Computed values

Compound, Symmetry, Theory, Remark, Elastic constant C44 [GPa], Poisson's ratio (Voigt–Reuss–Hill average), Longitudinal sound velocity v_l (polycrystalline) [km s⁻¹], Transverse wave speed c_T in a polycrystalline solid [km s⁻¹], Debye characteristic temperature from elastic data [K]
Co8NiAg intermetallic, P3m1, SevenNet-0 (machine-learned potential), -, 42.60, 0.359, 5.480, 2.573, 379.1
niobium iron arsenide (NbFeAs), P-62m, DFT (PBEsol), not the ground state, 107.4, 0.317, 6.288, 3.253, 453.2
ytterbium orthovanadate, I41/amd, PET-OMat-S (machine-learned potential), -, 42.01, 0.336, 5.791, 2.881, 407.4
Ti4CuNi, P4/mmm, EAM (force field), doubtful: it relaxed to a cell whose proportions differ from the given one's by over 8%, 79.01, 0.353, 5.414, 2.578, 346.0